Simulation summary

Ca2PtAu (space group P4/mmm), Cu substituting for Au, 1 in 8; GGA-PBEsol; substitution energy: 1.43 eV